Relaxed structures from a DFT study of Y on B's site in free-standing monolayer h-BN

They can include metastable forms and reference structures, such as a clean host or a free molecule. Learned potentials proposed many of the starting structures, and made any amorphous part.

A slab (B80N81Y, charge +2), relaxed in HSE06:
162
Lattice="22.4557 0 0 -11.2278 19.4472 0 0 0 16" pbc="T T F"
B -1.25 10.801 6.741
B 1.25 10.802 6.741
N -3.744 12.243 6.747
N -1.248 12.242 6.709
N 1.248 12.242 6.71
N 3.744 12.243 6.749
B -2.495 12.964 6.72
B 0.001 12.961 6.699
B 2.495 12.964 6.722
N -2.496 14.405 6.72
N 0 14.405 6.694
N 2.497 14.405 6.724
B -1.25 15.126 6.708
B 1.25 15.127 6.71
N -1.248 16.567 6.727
N 1.249 16.567 6.73
B 0.001 17.285 6.736
B 9.979 0.002 6.797
B 12.476 0.002 6.802
N 9.979 1.442 6.828
N 12.476 1.442 6.833
B 11.228 2.16 6.833
N 11.228 3.602 6.849
B -2.495 8.642 6.828
B 0.001 8.638 6.823
B 2.495 8.641 6.825
B 4.993 8.643 6.831
B 7.486 8.642 6.844
B 14.97 8.643 6.849
B 17.462 8.643 6.837
N -4.991 10.083 6.799
N -2.496 10.08 6.77
N 0 10.078 6.76
N 2.496 10.08 6.769
N 4.992 10.083 6.796
N 7.487 10.086 6.839
N 14.969 10.086 6.842
B -6.238 10.805 6.817
B -3.743 10.801 6.768
B 3.744 10.801 6.767
B 6.238 10.805 6.816
N -6.239 12.245 6.822
N 6.24 12.245 6.825
B -4.993 12.965 6.786
B 4.993 12.966 6.789
N -4.992 14.405 6.805
N 4.992 14.406 6.812
B -3.744 15.123 6.77
B 3.745 15.123 6.777
N -3.744 16.567 6.801
N 3.745 16.567 6.811
B -2.494 17.288 6.773
B 2.494 17.288 6.781
N -2.495 18.728 6.809
N 0 18.728 6.768
N 2.495 18.728 6.818
B 7.488 -0.001 6.889
B 14.968 -0.001 6.901
N 7.482 1.441 6.922
N 14.972 1.442 6.934
B 8.733 2.162 6.874
B 13.722 2.162 6.882
N 8.732 3.602 6.883
N 13.723 3.602 6.892
B 7.485 4.32 6.92
B 9.978 4.323 6.859
B 12.477 4.324 6.863
B 14.97 4.32 6.93
N 7.485 5.761 6.892
N 9.98 5.763 6.857
N 12.475 5.763 6.861
N 14.97 5.762 6.902
B 3.745 6.481 6.934
B 6.236 6.482 6.896
B 8.734 6.484 6.863
B 11.228 6.482 6.853
B 13.721 6.484 6.869
B 16.219 6.483 6.905
B 18.711 6.482 6.942
N -3.744 7.921 6.864
N -1.248 7.918 6.862
N 1.248 7.918 6.859
N 3.744 7.921 6.858
N 6.238 7.922 6.853
N 8.733 7.924 6.852
N 11.228 7.925 6.855
N 13.722 7.924 6.857
N 16.217 7.922 6.86
B 9.979 8.646 6.857
B 12.476 8.647 6.859
N 9.981 10.087 6.877
N 12.475 10.087 6.878
B 8.736 10.809 6.874
B 11.228 10.807 6.905
B 13.72 10.809 6.875
N 8.736 12.25 6.92
N 13.72 12.25 6.918
B -7.485 12.963 6.892
B 7.486 12.963 6.895
N -7.484 14.404 6.947
B -6.236 15.125 6.903
B 6.237 15.124 6.91
B -4.99 17.287 6.903
B 4.99 17.288 6.913
B 6.235 2.161 7.017
B 16.22 2.162 7.029
N 6.237 3.6 6.994
N 16.217 3.601 7.006
B 4.992 4.319 7.031
B 17.463 4.32 7.042
N -2.499 5.764 7.006
N 0 5.759 7.025
N 2.498 5.763 6.999
N 4.99 5.758 6.952
N 17.465 5.759 6.962
B -1.252 6.482 6.959
B 1.252 6.482 6.956
N 11.228 12.25 6.975
B 9.981 12.972 7.004
B 12.475 12.973 7.003
N 7.485 14.404 6.953
N -6.235 16.564 6.974
N 6.236 16.565 6.983
N -4.985 18.727 6.951
N 4.985 18.728 6.964
B 5.007 -0.001 7.11
B 17.448 0 7.121
N 4.991 1.44 7.149
B -2.503 4.332 7.144
B 2.501 4.33 7.136
N 9.984 14.412 7.134
N 12.473 14.411 7.133
B -8.728 15.12 7.1
B 8.729 15.121 7.103
N 17.464 1.441 7.16
N 3.744 3.596 7.161
N 18.711 3.598 7.171
B 0.001 4.327 7.189
B -7.472 17.275 7.168
B 7.474 17.276 7.171
B 3.742 2.153 7.285
B 18.714 2.155 7.293
N -1.259 3.619 7.269
N 1.259 3.617 7.265
B 11.229 15.134 7.272
N -8.715 16.547 7.256
N 8.718 16.548 7.255
N -7.454 18.721 7.261
N 7.455 18.723 7.265
N 2.504 1.437 7.555
N 19.951 1.439 7.555
B -1.258 2.206 7.573
B 1.257 2.204 7.571
N 11.23 16.565 7.57
B -9.924 17.258 7.614
B 9.929 17.259 7.605
B -8.675 19.414 7.612
B 8.676 19.418 7.605
N -0.001 1.621 7.937
N -9.788 18.622 8.022
N 9.793 18.626 8.006
Y -11.225 19.442 9.306

A slab (B80N81Y, charge -1, net moment 1 μB), relaxed in r2SCAN+rVV10:
162
Lattice="22.4948 0 0 -11.2474 19.4811 0 0 0 16" pbc="T T F"
N -1.25 12.265 6.635
N 1.251 12.265 6.634
B 0 12.987 6.63
N 0 14.431 6.634
B 0 8.654 6.737
B 2.499 8.655 6.749
N -4.999 10.101 6.748
N -2.5 10.1 6.692
N 0 10.099 6.671
N 2.5 10.1 6.69
N 5 10.101 6.745
B -3.75 10.822 6.707
B -1.25 10.821 6.662
B 1.25 10.821 6.661
B 3.75 10.822 6.704
N -3.75 12.266 6.692
N 3.751 12.266 6.688
B -2.501 12.988 6.662
B 2.501 12.988 6.659
B 5.002 12.99 6.747
N -2.501 14.431 6.671
N 2.501 14.431 6.668
B -3.753 15.154 6.738
B -1.251 15.153 6.661
B 1.251 15.153 6.659
B 3.753 15.154 6.734
N -1.25 16.596 6.691
N 1.251 16.596 6.689
B -2.502 17.317 6.75
B 0 17.317 6.705
B 2.503 17.317 6.747
N 0 18.76 6.745
B 9.996 0 6.784
B 12.499 0 6.783
N 9.996 1.443 6.819
N 12.499 1.443 6.818
B 11.248 2.163 6.825
N 11.248 3.607 6.842
N -3.749 7.936 6.794
N -1.25 7.935 6.776
N 1.25 7.935 6.775
N 3.749 7.936 6.792
N 6.248 7.935 6.818
N 8.748 7.937 6.841
N 13.747 7.937 6.842
N 16.247 7.935 6.82
B -4.998 8.657 6.785
B -2.499 8.655 6.751
B 4.998 8.657 6.783
B 7.497 8.659 6.823
B 14.998 8.659 6.825
N 7.499 10.103 6.817
N 14.996 10.103 6.819
B -6.249 10.824 6.785
B 6.249 10.824 6.782
N -6.249 12.266 6.794
N 6.25 12.266 6.79
B -5.001 12.989 6.751
N -5 14.431 6.776
N 5.001 14.431 6.771
N -3.75 16.596 6.775
N 3.751 16.596 6.772
N -2.5 18.76 6.793
N 2.5 18.76 6.791
B 7.495 -0.001 6.881
B 15 -0.001 6.879
N 7.494 1.443 6.917
N 15.001 1.443 6.916
B 8.742 2.162 6.87
B 13.753 2.162 6.87
N 8.746 3.607 6.879
N 13.749 3.607 6.879
B 7.493 4.326 6.914
B 9.996 4.327 6.856
B 12.499 4.327 6.856
B 15.002 4.326 6.914
N -2.501 5.775 6.94
N 2.501 5.775 6.939
N 4.997 5.769 6.917
N 7.497 5.771 6.878
N 9.997 5.772 6.852
N 12.498 5.772 6.853
N 14.998 5.771 6.879
N 17.499 5.768 6.918
B -3.747 6.491 6.883
B -1.249 6.49 6.888
B 1.249 6.49 6.887
B 3.747 6.491 6.881
B 6.244 6.49 6.869
B 8.746 6.493 6.855
B 11.248 6.494 6.85
B 13.749 6.493 6.856
B 16.251 6.49 6.871
N 11.248 7.937 6.852
B 9.997 8.661 6.855
B 12.498 8.661 6.855
N 9.998 10.103 6.877
N 12.497 10.103 6.878
B 8.749 10.829 6.868
B 11.248 10.829 6.912
B 13.746 10.829 6.87
N 8.75 12.27 6.915
N 13.745 12.27 6.916
B -7.499 12.991 6.881
B 7.499 12.991 6.878
N -7.496 14.427 6.937
N 7.497 14.427 6.935
B -6.251 15.155 6.886
B 6.252 15.155 6.883
B -5.002 17.317 6.886
B 5.003 17.317 6.884
N -4.995 18.759 6.938
N 4.996 18.759 6.937
B 6.238 2.161 7.016
B 16.257 2.161 7.016
N 6.247 3.606 6.989
N 16.249 3.606 6.989
B 4.99 4.322 7.016
B 17.505 4.322 7.018
N 0 5.775 6.955
N 11.248 12.268 6.987
B 10 12.998 7.014
B 12.495 12.998 7.015
N -6.246 16.593 6.953
N 6.246 16.593 6.951
N 4.997 1.443 7.144
N 17.499 1.443 7.145
N 3.748 3.606 7.145
N 18.747 3.605 7.147
B -2.498 4.333 7.106
B 2.498 4.333 7.105
N 9.999 14.432 7.143
N 12.496 14.432 7.143
B -8.744 15.151 7.101
B 8.744 15.151 7.101
B -7.494 17.314 7.148
B 7.494 17.314 7.149
B -6.245 19.478 7.102
B 6.246 19.478 7.103
N -1.26 3.633 7.243
N 1.26 3.633 7.242
B 0 4.334 7.153
N -8.731 16.574 7.237
N 8.731 16.574 7.239
N -7.472 18.756 7.238
N 7.472 18.755 7.24
B 3.734 2.155 7.288
B 18.762 2.155 7.29
B 11.247 15.17 7.286
N 2.505 1.446 7.567
N 19.99 1.446 7.569
B -1.239 2.216 7.616
B 1.239 2.216 7.615
N 11.247 16.588 7.564
B -9.948 17.3 7.609
B 9.948 17.3 7.612
B -8.709 19.446 7.61
B 8.709 19.446 7.615
N 0 1.652 8
N -9.818 18.655 7.99
N 9.816 18.654 7.998
Y -11.245 19.478 9.37

A slab (B80N81Y, charge -1, net moment 1 μB), relaxed in HSE06:
162
Lattice="22.4557 0 0 -11.2278 19.4472 0 0 0 16" pbc="T T F"
B 0 8.64 6.745
N -2.495 10.083 6.707
N 0 10.083 6.691
N 2.495 10.083 6.707
B -3.743 10.804 6.72
B -1.248 10.802 6.685
B 1.248 10.802 6.684
B 3.743 10.804 6.719
N -3.744 12.245 6.707
N -1.248 12.244 6.664
N 1.248 12.244 6.664
N 3.744 12.245 6.707
B -2.497 12.965 6.684
B 0 12.965 6.661
B 2.497 12.965 6.684
N -2.496 14.406 6.691
N 0 14.406 6.664
N 2.496 14.406 6.692
B -3.746 15.127 6.744
B -1.249 15.127 6.685
B 1.249 15.127 6.685
B 3.746 15.127 6.745
N -1.248 16.567 6.708
N 1.248 16.567 6.708
B 0 17.287 6.721
B 9.979 0 6.786
B 12.477 0 6.787
N 9.979 1.441 6.817
N 12.477 1.441 6.818
B 11.228 2.16 6.823
N 11.228 3.601 6.839
N 9.98 5.762 6.848
N 12.476 5.762 6.849
B 8.73 6.482 6.85
B 11.228 6.482 6.847
N -3.743 7.922 6.792
N -1.248 7.922 6.776
N 1.248 7.922 6.775
N 3.743 7.922 6.791
N 6.237 7.922 6.815
N 8.732 7.923 6.837
N 11.228 7.924 6.848
N 13.723 7.923 6.838
N 16.219 7.922 6.817
B -4.989 8.642 6.786
B -2.494 8.64 6.756
B 2.494 8.64 6.755
B 4.989 8.642 6.784
B 7.484 8.644 6.821
B 9.98 8.646 6.85
B 14.972 8.644 6.822
N -4.991 10.083 6.753
N 4.991 10.083 6.752
N 7.486 10.085 6.815
N 14.97 10.085 6.816
B -6.238 10.806 6.785
B 6.238 10.806 6.784
N -6.238 12.245 6.791
N 6.238 12.245 6.791
B -4.992 12.967 6.755
B 4.992 12.967 6.755
N -4.991 14.406 6.775
N 4.991 14.406 6.775
N -3.744 16.567 6.775
N 3.744 16.567 6.776
B -2.498 17.287 6.756
B 2.498 17.287 6.756
N -2.495 18.727 6.792
N 0 18.728 6.754
N 2.495 18.728 6.793
B 7.482 -0.001 6.869
B 14.974 -0.001 6.871
N 7.481 1.44 6.903
N 14.975 1.44 6.905
B 8.727 2.159 6.862
B 13.729 2.159 6.863
N 8.731 3.601 6.871
N 13.725 3.601 6.872
B 7.48 4.318 6.902
B 9.978 4.32 6.851
B 12.477 4.32 6.852
B 14.976 4.318 6.904
N -2.497 5.765 6.92
N 0 5.765 6.934
N 2.497 5.765 6.919
N 4.988 5.758 6.902
N 7.484 5.761 6.87
N 14.972 5.761 6.872
N 17.468 5.758 6.904
B -3.74 6.48 6.87
B -1.247 6.479 6.874
B 1.247 6.479 6.873
B 3.74 6.48 6.869
B 6.233 6.478 6.861
B 13.725 6.482 6.851
B 16.223 6.478 6.863
B 12.476 8.646 6.85
N 9.981 10.086 6.869
N 12.475 10.086 6.87
B 8.734 10.81 6.86
B 11.228 10.811 6.901
B 13.722 10.81 6.861
N 8.735 12.248 6.902
N 13.721 12.248 6.902
B -7.486 12.968 6.869
B 7.486 12.968 6.869
N -7.484 14.402 6.918
N 7.484 14.403 6.919
B -6.24 15.128 6.873
B 6.24 15.128 6.874
N -6.235 16.565 6.933
N 6.235 16.565 6.934
B -4.994 17.287 6.873
B 4.994 17.287 6.874
N -4.987 18.727 6.919
N 4.987 18.727 6.921
B 6.226 2.157 6.995
B 16.229 2.157 6.997
N 6.235 3.6 6.97
N 16.22 3.6 6.972
B 4.981 4.314 6.995
B 17.474 4.314 6.997
N 11.228 12.247 6.969
B 9.983 12.977 6.994
B 12.473 12.977 6.994
N 4.987 1.441 7.116
N 17.469 1.441 7.118
N 3.741 3.598 7.116
N 18.715 3.598 7.117
B -2.494 4.325 7.076
B 0 4.326 7.121
B 2.494 4.325 7.075
N 9.982 14.408 7.115
N 12.474 14.408 7.115
B -8.729 15.125 7.075
B 8.729 15.125 7.075
B -7.482 17.284 7.121
B 7.482 17.284 7.122
B -6.235 19.444 7.075
B 6.235 19.444 7.077
N -1.257 3.625 7.208
N 1.257 3.625 7.207
N -8.717 16.546 7.207
N 8.717 16.546 7.207
N -7.46 18.723 7.207
N 7.46 18.723 7.208
B 3.725 2.151 7.256
B 18.73 2.151 7.258
B 11.228 15.146 7.256
N 2.499 1.443 7.534
N 19.956 1.443 7.535
N 11.228 16.561 7.534
B -1.236 2.212 7.582
B 1.237 2.212 7.581
B -9.93 17.27 7.581
B 9.93 17.27 7.581
B -8.694 19.412 7.581
B 8.694 19.412 7.582
N 0 1.652 7.972
N -9.797 18.621 7.971
N 9.797 18.621 7.971
Y 0 0 9.339

A slab (B80N81Y, charge -2), relaxed in r2SCAN+rVV10:
162
Lattice="22.4948 0 0 -11.2474 19.4811 0 0 0 16" pbc="T T F"
N -1.25 12.265 6.645
N 1.251 12.265 6.646
B 0 12.987 6.641
N 0 14.431 6.645
B 0 8.654 6.749
N -2.5 10.1 6.701
N 0 10.099 6.682
N 2.5 10.1 6.701
B -3.75 10.822 6.714
B -1.25 10.821 6.672
B 1.25 10.821 6.673
B 3.75 10.822 6.715
N -3.75 12.266 6.699
N 3.751 12.266 6.701
B -2.501 12.988 6.671
B 2.501 12.988 6.673
N -2.501 14.431 6.68
N 2.501 14.431 6.683
B -3.753 15.154 6.746
B -1.251 15.153 6.671
B 1.251 15.153 6.672
B 3.753 15.154 6.75
N -1.251 16.596 6.699
N 1.251 16.596 6.701
B 0 17.317 6.713
B 9.996 0 6.785
B 12.499 0 6.787
N 9.996 1.443 6.816
N 12.499 1.443 6.818
B 11.248 2.163 6.821
N 11.248 3.607 6.834
B 9.996 4.327 6.847
B 12.499 4.327 6.848
N 9.997 5.772 6.842
N 12.498 5.772 6.843
B 8.746 6.493 6.847
B 11.248 6.494 6.84
B 13.75 6.493 6.849
N -3.749 7.936 6.8
N -1.25 7.935 6.787
N 1.25 7.935 6.786
N 3.749 7.936 6.799
N 6.248 7.935 6.817
N 8.748 7.937 6.834
N 11.248 7.937 6.843
N 13.747 7.937 6.836
N 16.247 7.935 6.82
B -4.998 8.657 6.788
B -2.498 8.655 6.76
B 2.499 8.655 6.759
B 4.998 8.657 6.787
B 7.497 8.659 6.821
B 9.997 8.661 6.848
B 12.498 8.661 6.848
B 14.998 8.659 6.823
N -4.999 10.101 6.752
N 5 10.101 6.751
N 7.499 10.103 6.818
N 14.996 10.103 6.819
B -6.249 10.824 6.787
B 6.249 10.824 6.788
N -6.249 12.266 6.798
N 6.25 12.266 6.8
B -5.001 12.99 6.757
B 5.002 12.99 6.76
N -5 14.431 6.783
N 5 14.431 6.788
N -3.751 16.596 6.783
N 3.751 16.596 6.788
B -2.503 17.317 6.756
B 2.503 17.317 6.76
N -2.5 18.76 6.796
N 0 18.76 6.75
N 2.5 18.76 6.8
B 7.495 -0.001 6.883
B 15 -0.001 6.888
N 7.494 1.443 6.916
N 15.001 1.443 6.921
B 8.742 2.162 6.866
B 13.753 2.162 6.869
N 8.746 3.607 6.872
N 13.749 3.607 6.875
B 7.493 4.326 6.908
B 15.003 4.326 6.912
N -2.501 5.775 6.949
N 2.501 5.775 6.947
N 4.997 5.768 6.918
N 7.497 5.771 6.872
N 14.998 5.771 6.875
N 17.498 5.768 6.921
B -3.746 6.491 6.888
B -1.249 6.49 6.898
B 1.249 6.49 6.898
B 3.747 6.491 6.886
B 6.244 6.489 6.867
B 16.251 6.489 6.87
N 9.998 10.103 6.874
N 12.497 10.103 6.874
B 8.749 10.829 6.869
B 11.248 10.829 6.91
B 13.746 10.829 6.869
N 8.75 12.27 6.92
N 13.745 12.27 6.918
B -7.499 12.991 6.885
B 7.5 12.991 6.888
N -7.497 14.427 6.945
N 7.497 14.427 6.949
B -6.251 15.155 6.894
B 6.252 15.155 6.899
B -5.003 17.317 6.894
B 5.003 17.317 6.899
N -4.995 18.76 6.943
N 4.996 18.759 6.949
B 6.238 2.161 7.015
B 16.257 2.161 7.02
N 6.247 3.606 6.986
N 16.249 3.606 6.991
B 4.99 4.321 7.016
B 17.505 4.322 7.02
N 0 5.775 6.967
N 11.248 12.268 6.989
B 10 12.998 7.019
B 12.495 12.998 7.018
N -6.246 16.593 6.962
N 6.246 16.593 6.968
N 4.997 1.443 7.146
N 3.748 3.605 7.148
B -2.499 4.333 7.113
B 2.499 4.333 7.11
N 9.999 14.432 7.15
N 12.496 14.432 7.148
B -8.744 15.15 7.109
B 8.744 15.15 7.112
B -6.245 19.478 7.108
B 6.245 19.478 7.113
N 17.499 1.443 7.151
N 1.26 3.632 7.25
N 18.747 3.605 7.151
B 0 4.334 7.162
N -8.731 16.574 7.248
B -7.493 17.314 7.158
B 7.494 17.314 7.164
N -7.472 18.756 7.247
B 3.735 2.156 7.29
B 18.761 2.156 7.294
N -1.259 3.632 7.251
B 11.248 15.169 7.292
N 8.732 16.574 7.252
N 7.472 18.756 7.252
N 2.505 1.446 7.571
N 19.99 1.446 7.574
B -1.241 2.217 7.619
B 1.241 2.216 7.618
N 11.248 16.588 7.572
B -9.948 17.298 7.617
B 9.949 17.298 7.619
B -8.707 19.447 7.617
B 8.708 19.447 7.62
N 0.001 1.65 8.003
N -9.817 18.656 8.001
N 9.818 18.656 8.004
Y 0.002 -0.001 9.359

A slab (B80N81Y, charge -2), relaxed in HSE06:
162
Lattice="22.4557 0 0 -11.2278 19.4472 0 0 0 16" pbc="T T F"
N -2.495 10.083 6.715
N 0 10.082 6.701
N 2.496 10.083 6.714
B -3.743 10.803 6.725
B -1.248 10.802 6.694
B 1.248 10.802 6.694
B 3.743 10.804 6.724
N -3.744 12.245 6.715
N -1.248 12.244 6.675
N 1.248 12.244 6.674
N 3.744 12.245 6.713
B -2.496 12.965 6.694
B 0 12.965 6.672
B 2.497 12.965 6.693
N -2.496 14.406 6.701
N 0 14.406 6.675
N 2.496 14.406 6.7
B -1.249 15.126 6.694
B 1.249 15.126 6.693
N -1.248 16.567 6.715
N 1.248 16.567 6.714
B 0 17.287 6.725
B 9.979 0 6.784
B 12.477 0 6.784
N 9.979 1.441 6.81
N 12.477 1.441 6.81
B 11.228 2.159 6.813
N 11.228 3.601 6.825
B 9.978 4.32 6.837
B 12.478 4.32 6.837
N 9.98 5.762 6.832
N 12.476 5.762 6.833
B 8.731 6.481 6.836
B 11.228 6.482 6.83
B 13.725 6.481 6.837
N -3.743 7.922 6.793
N -1.247 7.921 6.783
N 1.248 7.921 6.783
N 3.743 7.922 6.793
N 6.237 7.921 6.808
N 8.733 7.923 6.824
N 11.228 7.924 6.832
N 13.723 7.923 6.825
N 16.219 7.921 6.809
B -4.989 8.642 6.784
B -2.494 8.64 6.761
B 0 8.639 6.753
B 2.494 8.64 6.76
B 4.989 8.642 6.782
B 7.484 8.644 6.811
B 9.98 8.646 6.835
B 12.476 8.646 6.836
B 14.972 8.644 6.812
N -4.991 10.083 6.754
N 4.991 10.083 6.752
N 7.486 10.085 6.807
N 14.97 10.085 6.809
B -6.238 10.805 6.783
B 6.239 10.805 6.781
N -6.238 12.245 6.793
N 6.239 12.245 6.791
B -4.992 12.967 6.761
B 4.993 12.967 6.759
N -4.991 14.406 6.783
N 4.992 14.406 6.78
B -3.746 15.127 6.753
B 3.746 15.127 6.751
N -3.744 16.567 6.783
N 3.744 16.567 6.781
B -2.498 17.287 6.761
B 2.498 17.287 6.76
N -2.496 18.727 6.794
N 0 18.727 6.754
N 2.496 18.727 6.793
B 7.482 -0.001 6.871
B 14.974 -0.001 6.87
N 7.481 1.44 6.9
N 14.975 1.44 6.899
B 8.727 2.159 6.855
B 13.729 2.159 6.854
N 8.731 3.6 6.859
N 13.725 3.6 6.859
B 7.48 4.318 6.892
B 14.976 4.318 6.893
N -2.497 5.764 6.925
N 0 5.764 6.943
N 2.497 5.764 6.925
N 4.988 5.758 6.899
N 7.484 5.761 6.859
N 14.972 5.761 6.859
N 17.468 5.758 6.9
B -3.74 6.48 6.871
B -1.246 6.478 6.881
B 1.247 6.479 6.881
B 3.741 6.48 6.87
B 6.233 6.478 6.854
B 16.223 6.478 6.854
N 9.981 10.086 6.858
N 12.475 10.086 6.858
B 8.734 10.81 6.852
B 11.228 10.81 6.891
B 13.722 10.81 6.854
N 8.735 12.249 6.897
N 13.721 12.248 6.899
B -7.486 12.968 6.87
B 7.487 12.968 6.868
N -7.484 14.403 6.924
N 7.484 14.403 6.922
B -6.24 15.128 6.881
B 6.241 15.128 6.878
N -6.235 16.565 6.943
N 6.236 16.565 6.941
B -4.994 17.287 6.881
B 4.994 17.287 6.879
N -4.987 18.727 6.925
N 4.988 18.727 6.923
B 6.227 2.157 6.994
B 16.229 2.157 6.993
N 6.235 3.6 6.965
N 16.221 3.6 6.965
B 4.982 4.314 6.993
B 17.474 4.314 6.993
N 11.228 12.247 6.963
B 9.983 12.976 6.991
B 12.473 12.976 6.992
N 4.987 1.441 7.12
N 17.469 1.441 7.119
N 3.741 3.598 7.12
N 18.715 3.598 7.119
B -2.494 4.325 7.083
B 0 4.326 7.133
B 2.495 4.325 7.083
N 9.982 14.408 7.118
N 12.474 14.408 7.119
B -8.729 15.124 7.082
B 8.729 15.124 7.08
B -7.481 17.284 7.133
B 7.481 17.284 7.131
B -6.235 19.445 7.083
B 6.235 19.445 7.081
N -1.257 3.625 7.219
N 1.257 3.625 7.22
N -8.717 16.546 7.219
N 8.717 16.546 7.217
N -7.46 18.723 7.219
N 7.46 18.723 7.217
B 3.727 2.152 7.263
B 18.729 2.151 7.261
B 11.228 15.144 7.261
N 2.5 1.443 7.544
N 19.956 1.443 7.543
N 11.228 16.561 7.543
B -1.239 2.214 7.591
B 1.239 2.214 7.591
B -9.93 17.267 7.59
B 9.93 17.267 7.59
B -8.691 19.413 7.591
B 8.691 19.413 7.59
N 0 1.652 7.984
N -9.797 18.621 7.983
N 9.797 18.621 7.983
Y 0 -0.001 9.328

A slab (B80N81Y, charge +1, net moment 1 μB), relaxed in rev-vdW-DF2:
162
Lattice="22.5838 0 0 -11.2919 19.5581 0 0 0 16" pbc="T T F"
N -1.255 12.314 6.742
N 1.255 12.314 6.742
B 0 13.038 6.736
N 0 14.488 6.735
B -1.255 15.212 6.748
B 1.255 15.212 6.749
B 10.037 0.001 6.816
B 12.547 0.001 6.815
N 10.036 1.449 6.837
N 12.548 1.449 6.837
B 11.292 2.173 6.837
N 11.292 3.622 6.849
N -3.765 7.967 6.85
N -1.255 7.967 6.848
N 1.255 7.967 6.849
B -5.02 8.692 6.835
B -2.51 8.691 6.822
B 0 8.691 6.819
B 2.51 8.691 6.824
B 5.02 8.692 6.837
N -5.02 10.14 6.81
N -2.51 10.14 6.781
N 0 10.139 6.772
N 2.51 10.14 6.782
N 5.02 10.14 6.813
B -6.274 10.865 6.833
B -3.765 10.865 6.786
B -1.255 10.864 6.761
B 1.255 10.864 6.761
B 3.765 10.865 6.787
B 6.274 10.865 6.835
N -6.274 12.313 6.846
N -3.765 12.314 6.777
N 3.765 12.314 6.778
N 6.274 12.313 6.848
B -5.02 13.038 6.816
B -2.51 13.038 6.755
B 2.51 13.038 6.756
B 5.02 13.038 6.817
N -5.02 14.487 6.837
N -2.511 14.488 6.76
N 2.511 14.488 6.761
N 5.02 14.487 6.838
B -3.765 15.212 6.805
B 3.765 15.212 6.806
N -3.765 16.661 6.831
N -1.255 16.661 6.764
N 1.255 16.661 6.764
N 3.765 16.661 6.831
B -2.51 17.386 6.804
B 0 17.386 6.768
B 2.51 17.386 6.804
N -2.51 18.835 6.831
N 0 18.835 6.791
N 2.51 18.835 6.831
B 7.529 0 6.902
B 15.054 0 6.901
N 7.525 1.449 6.926
N 15.059 1.449 6.925
B 8.78 2.173 6.878
B 13.803 2.173 6.877
N 8.781 3.621 6.884
N 13.803 3.621 6.882
B 7.527 4.345 6.917
B 10.037 4.346 6.86
B 12.547 4.346 6.859
B 15.057 4.345 6.915
N 5.018 5.792 6.939
N 7.527 5.794 6.891
N 10.037 5.794 6.86
N 12.547 5.794 6.859
N 15.057 5.794 6.889
N 17.566 5.791 6.937
B -3.766 6.52 6.917
B -1.256 6.52 6.936
B 1.256 6.52 6.936
B 3.766 6.52 6.919
B 6.272 6.517 6.892
B 8.782 6.519 6.867
B 11.292 6.519 6.857
B 13.802 6.519 6.866
B 16.311 6.517 6.89
N 3.765 7.967 6.852
N 6.273 7.966 6.856
N 8.783 7.968 6.862
N 11.292 7.968 6.865
N 13.801 7.968 6.86
N 16.31 7.966 6.854
B 7.528 8.692 6.855
B 10.037 8.692 6.87
B 12.546 8.692 6.869
B 15.056 8.692 6.853
N 7.529 10.141 6.857
N 10.038 10.142 6.896
N 12.546 10.142 6.895
N 15.055 10.141 6.855
B 8.784 10.867 6.894
B 11.292 10.866 6.925
B 13.8 10.867 6.892
N 8.785 12.316 6.94
N 13.799 12.316 6.939
B -7.528 13.036 6.914
B 7.528 13.036 6.915
B -6.273 15.21 6.926
B 6.273 15.21 6.926
B -5.017 17.385 6.921
B 5.017 17.385 6.921
B 6.27 2.173 7.013
B 16.314 2.173 7.011
N 6.272 3.621 6.988
N 16.312 3.621 6.986
B 5.017 4.343 7.019
B 17.567 4.343 7.017
N -2.512 5.798 6.974
N 0 5.798 6.999
N 2.512 5.798 6.976
N 11.292 12.315 6.995
B 10.039 13.041 7.022
B 12.545 13.041 7.021
N -7.526 14.483 6.969
N 7.526 14.483 6.969
N -6.271 16.659 6.988
N 6.271 16.659 6.988
N -5.015 18.834 6.961
N 5.015 18.834 6.96
B 5.03 -0.001 7.106
B 17.553 -0.001 7.105
N 5.017 1.449 7.139
N 17.567 1.449 7.138
N 3.764 3.619 7.145
N 18.82 3.619 7.143
B -2.515 4.356 7.114
B 2.515 4.356 7.115
N 10.039 14.488 7.145
N 12.545 14.488 7.145
B -8.776 15.201 7.111
B 8.776 15.201 7.111
B 0 4.358 7.17
N -8.767 16.638 7.248
N 8.766 16.638 7.247
B -7.517 17.378 7.163
B 7.517 17.378 7.162
N -7.501 18.83 7.246
N 7.501 18.83 7.245
B 3.76 2.17 7.272
B 18.824 2.17 7.27
N -1.266 3.646 7.252
N 1.265 3.646 7.252
B 11.292 15.216 7.274
N 2.515 1.451 7.544
N 20.068 1.451 7.543
N 11.292 16.654 7.544
B -1.258 2.229 7.582
B 1.258 2.229 7.582
B -9.99 17.353 7.581
B 9.99 17.353 7.58
B -8.732 19.532 7.58
B 8.732 19.532 7.579
N 0 1.65 7.958
N -9.861 18.732 7.957
N 9.861 18.732 7.957
Y 0 -0.002 9.265
